Calculated properties

Within r2SCAN+rVV10, the reaction Si-O + H2 → Si-H + H-O of one molecule with one Si-O bond in ZrSiO4 (amorphous) (one 1.61 Å bond selected for a low-lying TS, attacked Si [4 O], leaving O [1 Si, 1 Zr], angle 126° to the bond, product) (remark: a learned potential made the glass; the attacked bond doesn't fully break) is found to have a r(Si_attacked–O_leaving) of 1.88 angstrom, a d(Si–H) between the attacked atom and the attacking atom from the molecule of 1.51 angstrom, a distance between the molecule's attacking and transferred hydrogen atoms of 2.25 angstrom and an interatomic distance between the departing O and the migrating H of 0.97 angstrom. The reaction Si-O + H2S → Si-SH + H-O of one molecule with one Si-O bond in amorphous organosilicate dielectric (SiCOH) averaging 0.33 methyl groups per silicon atom (simulated as Si30C10O55H30) (at one 1.63 Å bond picked for a low product, with the attacked Si bonded to 3 O and 1 C, and the leaving O to 2 Si at an angle of 151° to the bond, with the molecule beside it, before it reacts) was studied in r2SCAN+rVV10 (remark: the glass is a bond-switching model), where its r(Si_attacked–O_leaving) equals 1.64 angstrom, its Si–S_mol distance at the attacked Si equals 3.89 angstrom, its internuclear distance r from the transferred H to the S of the attacking molecule equals 1.34 angstrom and its interatomic distance between the departing O and the migrating H equals 2.08 angstrom.